Compound; Symmetry; System; Theory; Remark; Result; experiment
Al2InP2Sb; #156; fixed InAl2P2As cell; DFT-PBEsol; -; lowest ω_opt(Γ) (< 0 if imaginary) 32.83 cm⁻¹; -
tetragonal BiOBr; P4/nmm; -0.75% uniaxial strain along [100]; rev-vdW-DF2; -; lowest ω_opt(Γ) (< 0 if imaginary) 65.01 cm⁻¹; -
InLi4H4; #87; -; PET-OMat-S (machine-learned potential); -; lowest ω_opt(Γ) (< 0 if imaginary) 128.8 cm⁻¹; -
ZrHfSr3O7; #107; -; SevenNet-l3i5 (machine-learned potential); -; lowest ω_opt(Γ) (< 0 if imaginary) -36.68 cm⁻¹; -
W2SSe2Te; #8; -; MACE-MPA-0+D3(BJ) (machine-learned potential); -; lowest ω_opt(Γ) (< 0 if imaginary) 89.16 cm⁻¹; -
Hf2ZrWSi4; Pmm2; -; PET-MAD-S 1.6 (machine-learned potential); -; lowest ω_opt(Γ) (< 0 if imaginary) -37.26 cm⁻¹; -
WS2; #194; uniaxial strain ∥ [1-100]: +3%; PET-OMat-S+D3(BJ) (machine-learned potential); -; lowest ω_opt(Γ) (< 0 if imaginary) 21.59 cm⁻¹; -
MgGeN2; R3m; +2% biaxial strain in the (0001) plane; DFT-PBE; -; lowest ω_opt(Γ) (< 0 if imaginary) 159.2 cm⁻¹; -
marcasite-type RuSb2; Pnnm; -2.4% biaxial strain in the (001) plane; DFT-PBE; -; lowest ω_opt(Γ) (< 0 if imaginary) 88.15 cm⁻¹; -
HgS; P63mc; -; Stillinger-Weber (force field); -; lowest ω_opt(Γ) (< 0 if imaginary) 38.07 cm⁻¹; -
LuRu2Si2; I4/mmm; on the lattice of LaRu2Si2; DFT-PBEsol; -; lowest ω_opt(Γ) (< 0 if imaginary) 77.86 cm⁻¹; -
Ge3Si; #115; biaxially strained by -2% in the (100) plane; DFT (LDA); -; lowest ω_opt(Γ) (< 0 if imaginary) 82.70 cm⁻¹; -
GaCr3O; #221; at 10 gigapascals; vdW-DF-cx; -; lowest ω_opt(Γ) (< 0 if imaginary) 27.21 cm⁻¹; -
ZnCdO2; #115; biaxially strained by +1.2% in the (001) plane; PET-MAD-S 1.6 (machine-learned potential); -; lowest ω_opt(Γ) (< 0 if imaginary) 105.4 cm⁻¹; -
ω-Ti; -; uniaxial strain ∥ [11-20]: -0.5%; spline MEAM (force field); -; lowest ω_opt(Γ) (< 0 if imaginary) 132.7 cm⁻¹; -
TaScBa2O6; #123; -; DFT-PBEsol; -; lowest ω_opt(Γ) (< 0 if imaginary) -46.54 cm⁻¹; -
CoTi; #221; (001) plane strained biaxially by -4.5%, remaining dimensions unchanged; DFT-PBEsol; not the ground state; lowest ω_opt(Γ) (< 0 if imaginary) 266.8 cm⁻¹; -
AlB2-type HfB2; #191; biaxially strained by +1.6% in the (0001) plane; PW91; -; lowest ω_opt(Γ) (< 0 if imaginary) 425.8 cm⁻¹; -
orthorhombic tridymite (SiO2); #20; biaxially strained by +0.75% in the (001) plane; DFT-PBEsol; -; "lowest ω_opt(Γ) (< 0 if imaginary) 45.99 cm⁻¹; average electronic part of the relative permittivity 2.199; isotropically averaged refractive index n(λ → ∞) 1.483"; "unstrained SiO2 (amorphous): electronic permittivity 2.25; unstrained SiO2 (quartz, P3121): refractive index 1.553 (at 589.3 nm, 293 K)"
ZnHgTe2; #156; -; SevenNet-l3i5 (machine-learned potential); -; lowest ω_opt(Γ) (< 0 if imaginary) 27.33 cm⁻¹; -
ZrSe2; #164; +2% [1-100] uniaxial strain, lateral dimensions fixed; PBE+D3(BJ); -; lowest ω_opt(Γ) (< 0 if imaginary) 100.3 cm⁻¹; -
MoWS2Se2; #156; biaxially strained by +3% in the (0001) plane; GFN1-xTB (tight binding); -; lowest ω_opt(Γ) (< 0 if imaginary) 18.85 cm⁻¹; -
L10 FeNi; -; uniaxial strain ∥ [001]: +1.5%; DFT (LDA); -; lowest ω_opt(Γ) (< 0 if imaginary) 209.0 cm⁻¹; -
ScGa3C3; P63/mmc; -; PET-OMat-S (machine-learned potential); -; lowest ω_opt(Γ) (< 0 if imaginary) 71.05 cm⁻¹; -
SrO; #194; -; DFT-PBEsol; -; "lowest ω_opt(Γ) (< 0 if imaginary) 117.3 cm⁻¹; average electronic part of the relative permittivity 4.001; isotropically averaged refractive index n(λ → ∞) 2.000; optical birefringence (extraordinary minus ordinary) 0.055"; "SrO (Fm-3m): refractive index 1.87 (average index); SrO (rock salt, Fm-3m): electronic permittivity 3.3"
InGaSe2; P4/mmm; -; DFT (LDA); -; lowest ω_opt(Γ) (< 0 if imaginary) 51.97 cm⁻¹; -
cubic CoGe; -; at 10 gigapascals; SevenNet-0 (machine-learned potential); -; lowest ω_opt(Γ) (< 0 if imaginary) 114.6 cm⁻¹; -
GaInP2; #31; -; DFT-PBE; -; lowest ω_opt(Γ) (< 0 if imaginary) 63.31 cm⁻¹; -
MgSiN2; R3m; -; DFT (LDA); -; lowest ω_opt(Γ) (< 0 if imaginary) 202.4 cm⁻¹; -
TlGaSe2; P-6m2; -; PBE+D3(BJ); -; lowest ω_opt(Γ) (< 0 if imaginary) 18.29 cm⁻¹; -
PbSi3Ge4; P3m1; -; PET-MAD-S 1.6 (machine-learned potential); -; lowest ω_opt(Γ) (< 0 if imaginary) 33.76 cm⁻¹; -
Li2InPb; Fm-3m; -; SevenNet-l3i5 (machine-learned potential); -; lowest ω_opt(Γ) (< 0 if imaginary) 60.55 cm⁻¹; -